First-principles data

* Nb5SiSb2 [Cmcm, #63]: r2SCAN+rVV10, with independent particles k (film, λ = 193 nm) 2.52, 193 nm refractive index (RI) of the film 1.96, thickness giving an optical density (OD) of 3 at a wavelength of 193 nm 42 nm
* HfRu2Ir2Ga3 [P-4m2, #115]: r2SCAN+rVV10, with independent particles k (film, λ = 193 nm) 2.30, 193 nm refractive index (RI) of the film 2.35, thickness giving an optical density (OD) of 3 at a wavelength of 193 nm 45 nm
* KPt2S3 [R-3m, #166]: r2SCAN with the gap of HSE06, with independent particles k (film, λ = 193 nm) 1.05, 193 nm refractive index (RI) of the film 2.21
* Hf2BBi [P63/mmc]: r2SCAN, with independent particles k (film, λ = 193 nm) 2.04, 193 nm refractive index (RI) of the film 1.59, thickness giving an optical density (OD) of 3 at a wavelength of 193 nm 53 nm
* BaGeN2 [Cmce, #64]: r2SCAN with the gap of HSE06, with independent particles k (film, λ = 193 nm) 1.34, 193 nm refractive index (RI) of the film 2.54
* La7Mg2N8 [P6_3/mmc, #194]: r2SCAN, with independent particles k (film, λ = 193 nm) 1.34, 193 nm refractive index (RI) of the film 2.28
* Ac2Ti2O7 [Pnma]: r2SCAN with the gap of HSE06, with independent particles k (film, λ = 193 nm) 1.18, 193 nm refractive index (RI) of the film 2.22
* MnRuSn [Cmcm, #63]: r2SCAN, with independent particles k (film, λ = 193 nm) 2.21, 193 nm refractive index (RI) of the film 1.82, thickness giving an optical density (OD) of 3 at a wavelength of 193 nm 48 nm